Simulation summary

Crystal & Space group & Case & Theory & Remark & Result \\
\hline
H-covered Si(111) & - & neutral Te atom on Si's site, 1.15 nm² cell & rev-vdW-DF2//r2SCAN+rVV10 & r2SCAN+rVV10 missed its lab check; includes a rearrangement of the surface & segregation energy from the eighth atomic layer to the second atomic layer (negative if favourable) -0.48 eV; segregation energy from the eighth atomic layer to the third atomic layer (negative if favourable) -0.16 eV \\
dissociation of adsorbed Al(N(CH$_{3}$)$_{2}$)(ethylcyclopentadienyl) into adsorbed Al(ethylcyclopentadienyl) and adsorbed N(CH$_{3}$)$_{2}$ on the Al/Ru-terminated (110) surface of RuAl & - & - & RPBE//rev-vdW-DF2 & this method puts whole depositions too far uphill; an adsorbate's ring lies on the surface, and has nearly left its metal & reaction energy (each species adsorbed separately) -0.18 eV \\
reaction IrCp(CO)2* → Ir(CO)2* + (Cp)* on Ir(211) precovered with 7.7 O per nm² & - & 1.82 nm² cell & RPBE//rev-vdW-DF2 & an adsorbed state may be short-lived; the barrier may be too high, as the path starts above the reactants' lowest state; no saddle was found on the path; the reactant is unbound in this method, so this means little & energy of the proposed path's top above the adsorbed reactant 0.38 eV \\
polar orthorhombic Hf$_{0.5}$Zr$_{0.5}$O$_{2}$(111) thin film (space group Pca2_1) with iridium (111) top and bottom electrodes shorted together & - & 6 cation planes thick, ordered alloy, fcc Ir strained to fit the film, abrupt single-domain model, polarization counted from cubic fluorite, with 1/2 O added for each outermost cation at its top interface, polarized away from the top interface, at the interface that the polarization points away from & r2SCAN+rVV10 & not checked against measurements & distance from the film's outermost cations to the electrode's first plane 3.41 Å; buckling of the electrode's first plane 0.17 Å; Bader charge of the nearer half of the electrode 4.20 e/nm²; mean Bader charge of the film's outermost O -1.13 e; greatest height of the film's O beyond its outermost cations 2.22 Å \\
gas-phase abstraction TaH3Cp2 + CH3 → TaH2Cp2 + CH4 & - & - & transition-state theory with Eckart tunneling on ωB97M-V//ωB97X-D3(BJ) & not checked against measurements; strong spin-orbit coupling is left out & log10 of the reaction probability per collision (100 °C, high-pressure limit) -4.7; log10 of the reaction probability per collision (200 °C, high-pressure limit) -4.5; log10 of the reaction probability per collision (300 °C, high-pressure limit) -4.3; log10 of the reaction probability per collision (400 °C, high-pressure limit) -4.2 \\
β-silicon nitride & - & B atom occupying a Si lattice site (B$_{\mathrm{Si}}$), neutral, 1 unpaired electron, 1e20 defects/cm³ & HSE06 (partly with r2SCAN force constants) + T-matrix and Boltzmann transport & the same calculation in r2SCAN missed its lab check; leaves out scattering by the defect's spin or reorientation; this method makes the pure crystal's conductivity far too high & lattice thermal conductivity at 300 K (perpendicular to c) 110 W/(m K); lattice thermal conductivity at 300 K (along c) 227 W/(m K) \\
gas-phase reaction [AlMe2Et]2 → 2 AlMe2Et & - & - & a collision-limit estimate on r2SCAN-D4//PBE0-D3(BJ) & not checked against measurements & log10 of an upper bound on the high-pressure rate constant in s⁻¹ (200 °C) 10.8; log10 of an upper bound on the high-pressure rate constant in s⁻¹ (300 °C) 12.6 \\
amorphous Ga-Zn oxide (Ga:Zn = 5:1) & - & Ga atom (neighbours O at 1.80, 1.83, 1.86 and 1.87 Å; nearest metal Ga at 3.04 Å; 3.36 Å from the defect) at an O vacancy holding one H (charge 0; as H on metal; the missing O was bonded to 2 Ga and 1 Zn; nearest metals Ga at 1.6 Å, Zn at 2.1 Å, Ga at 2.8 Å, Ga at 3.1 Å and Ga at 3.2 Å) & LAK on r2SCAN geometries & not checked against measurements; a learned potential made the glass; the isotropic part lacks core polarization; this form is never the stable one in HSE06 & isotropic ⁶⁹Ga hyperfine coupling 98.0 MHz; principal ⁶⁹Ga hyperfine value (smallest in size) 94.0 MHz; principal ⁶⁹Ga hyperfine value (middle in size) 94.0 MHz; principal ⁶⁹Ga hyperfine value (largest in size) 106 MHz \\
SnO$_{2}$ glass & - & reaction Sn-O + NH3 → Sn-NH2 + H-O of one molecule with one Sn-O bond, at one 2.05 Å bond picked for a low transition state, with the attacked Sn bonded to 5 O, and the leaving O to 3 Sn at angles of 106° and 126° to the bond, at the transition state & r2SCAN+rVV10 & a learned potential made the glass; other bonds change too; the attacked bond doesn't fully break & imaginary wavenumber with the rest of the glass held still 247 cm-1; distance from the attacked Sn to the leaving O 2.26 Å; distance from the attacked Sn to the molecule's N 2.50 Å; distance from the molecule's N to the transferred H 1.43 Å; distance from the leaving O to the transferred H 1.08 Å \\
F/a-HfO$_{2}$ at 6.7 F atoms nm⁻² & - & C atom (bonded to 2 H, C and Al, and to Hf of the surface) of intact adsorbed AlEt3, coverage 0.84 per nm² & HSE06 ΔSCF on r2SCAN+rVV10 geometries & not checked against measurements; one small patch, and a learned potential made the glass; the surface is metastable, as it has a lower form & core-level C 1s binding-energy shift (relative to C bonded to 2 H, C and Al in gaseous AlEt3) -0.14 eV \\
bare monoclinic ZrO2(-111) & - & surface Zr atom (bonded to 6 O, and to O of the adsorbate; 1.4 Å below the adsorbate-free surface's top heavy atom; one of 3 alike) beside intact adsorbed W(CO)6, coverage 0.75 per nm² & r2SCAN on r2SCAN+rVV10 geometries & less sure, as electrons probably drifted into a level that the hole pulls down & Bader charge of Zr (with the core hole, counting its charge) 2.67 e \\
In-Ga-Zn oxide (amorphous, 2:1:3 metal atomic ratio) & - & Zn atom (bonded to 4 O at 1.93 to 1.97 Å), defect-free, quenched sample 5 & r2SCAN with semicore states & such values missed their lab check; a learned potential made the glass; the sign means little, as η is near 1 & quadrupole coupling C_Q of ⁶⁷Zn -12.7 MHz \\
the reaction (CH3)3CNH2* → (CH3)3CNH* + H* on Mo(110) precovered with 2.3 (EtCp) per nm² & - & 1.75 nm² cell & harmonic transition-state theory on rev-vdW-DF2 & this method missed its lab check on clean surfaces' barriers; any barrier to entering the layer is left out; may be too fast, as any rise to the separated fragments isn't counted & log10 of the reaction probability per collision from the gas (300 °C, if the layer doesn't block it) -4.3 \\
reaction [Cu(H$_{2}$O)$_{6}$]²⁺ + C$_{6}$H$_{8}$N$_{3}$O$_{2}$⁻ ⇌ [Cu(C$_{6}$H$_{8}$N$_{3}$O$_{2}$)(H$_{2}$O)$_{4}$]⁺ + 2 H$_{2}$O in aqueous solution & - & ligand, in any protonation state: L-histidinate & PBE0-D3(BJ)/SMD//B3LYP-D4 with 12 explicit outer waters & the same calculation in ωB97M-V/SMD missed its lab check; the method's mean absolute error on like measurements is 3.3 log units & log10 of the binding constant at 25 °C 16.9 \\
aqueous Si-Si hydrolysis in SiGe modeled as the Si(OH)$_{3}$-Si(SiH$_{3}$)$_{2}$GeH$_{3}$ cluster & - & 3 further explicit waters, in pure water, associative path & r2SCAN-D4/SMD//B3LYP-D4 & this method missed its lab check & Gibbs energy barrier at 25 °C (largest rise from the reactants or any minimum reached first) 67.1 kJ/mol; log10 of the Eyring rate per bond in s⁻¹ (25 °C, in pure water) 1.0 \\
the gas-phase dissociation Co(CO)2(NO)(thf) → Co(CO)(NO)(thf) + CO & - & thf: tetrahydrofuran & ωB97M-V//ωB97X-D3(BJ) & not checked against measurements; spin-contaminated & bond dissociation energy at 0 K 0.94 eV \\
Ga–As oxidation reaction between HO$_{2}$⁻ and the Ga(OH)$_{2}$(H$_{2}$O)–AsH$_{2}$ molecular cluster model of GaAs in aqueous solution & - & 3 further explicit waters, etchant at 1 mol/L, multistep oxidation & ωB97M-V/C-PCM//B3LYP-D4 & this method missed its lab check; probably too high, as this functional overestimates saddles with a long O-O bond; includes the metal's uptake of water; the metal may hold too few waters & Gibbs energy of the first transition state relative to the separated reactants (As-O forms and O-O breaks, 25 °C) 42.6 kJ/mol \\
Si(100)-(2×1) slab fully Br-capped at the dimers, one Br per dimer atom & - & etch step (*Si)2(*SiBr)SiBr + Cl(g) → (*Si)2SiBrCl + *SiBr• (Cl• breaking the Si-Si dimer bond), 1.18 nm² cell & transition-state theory on RPBE//r2SCAN+rVV10 & r2SCAN+rVV10 missed its lab check on barriers; a barrierless path may exist; semilocal DFT tends to lower or remove radicals' barriers; without the halogen atom's spin-orbit coupling & log10 of the rate of crossing the barrier in s⁻¹ (from the gas at 1 Torr, per free site, 25 °C) -2.7; log10 of the rate of crossing the barrier in s⁻¹ (from the gas at 1 Torr, per free site, 250 °C) 0.3; log10 of the rate of crossing the barrier in s⁻¹ (from the gas at 1 Torr, per free site, 600 °C) 2.0 \\
F diffusion into the Si-terminated NiSi$_{2}$(111) surface & - & the most weakly bound atom of an adsorbed layer of 5.9 F atoms/nm² (3 per cell), with the others left on the surface, from its most stable site up to 2.58 Å deep to that 2.58 to 5.16 Å deep & RPBE + harmonic transition-state theory on rescaled rev-vdW-DF2 geometries and vibrations & not checked against measurements; a whole plane shifted sideways, so it may depend on the slab's size & log10 of the rate constant in s⁻¹ (200 °C) 2.7; log10 of the rate constant in s⁻¹ (300 °C) 4.4; log10 of the rate constant in s⁻¹ (400 °C) 5.6 \\
Ni at the Σ5 (001) twist GB in fcc Cu & - & one solute atom per 0.64 nm² & RPBE & the same calculation in r2SCAN missed its lab check & segregation energy from a substitutional site in bulk Cu (negative if bound) (most stable site) 0.01 eV \\
bare tetragonal SrTiO3(001), SrO-ended & - & ordered monolayer of the thiol C8H18S (R-SH → RS* + H*, R = octyl, H* on a surface anion), 4.95 molecules per nm², 3 per cell & BEEF-vdW on rev-vdW-DF2 geometries & this kind of calculation missed its lab check; such changes were mostly too negative; protons moved, so the layer isn't quite the equation's product & change in work function on coating (the step in the vacuum level, with no band bending) 2.01 eV \\
hydroxylated α-Al$_{2}$O$_{3}$(0001) termination with 15.3 μ-OH/nm² & - & V atom (in Cl2OV; bonded to O and 2 Cl, and to 3 O of the surface) of the adsorbed product of the step O-H* + VOCl3 → O-VOCl2* + HCl, coverage 0.73 per nm² & r2SCAN ΔSCF on r2SCAN+rVV10 geometries & not checked against measurements; the product may have lower forms; less sure for a transition metal in a compound & initial-state part of the V 2p3/2 shift (relative to V bonded to O and 3 Cl in gaseous VOCl3) -1.74 eV \\
amorphous In-Zn mixed oxide with a molar In-to-Zn ratio of 1:2 & - & Zn atom (neighbours O at 1.90, 1.91 and 1.96 Å; H at 1.71 Å; nearest metal Zn at 2.88 Å; 1.71 Å from the defect) at an O vacancy holding one H (charge -1; as H on metal; the missing O was bonded to 3 In and 2 Zn; nearest metals In at 1.8 Å, Zn at 2.1 Å, In at 2.3 Å, In at 2.8 Å and Zn at 2.9 Å) & DFT (r2SCAN) & not checked against measurements; a learned potential made the glass; it may ionize in a larger cell; metals trap two of the electrons, and in HSE06 such forms are almost never as stable as charge +1; without the cell's charged background, about 0.2 eV higher per unit of positive charge; with the core hole its sign may differ & initial-state Zn 1s binding-energy shift (relative to its element's mean in the defect-free film) 0.65 eV; initial-state Zn 1s binding-energy shift (relative to the same atom without the defect) 0.60 eV \\
cubic scandium oxide & #206 & H interstitial complexed with a Sc-site vacancy (H$_{\mathrm{i}}$–V$_{\mathrm{Sc}}$), charge -2, C1 symmetry, local vibrational mode: the highest of 3, mainly a stretch of O-H & PBEsol at r2SCAN's lattice & rough, as the stretch pulls hard on its neighbours & harmonic wavenumber 3145 cm-1 \\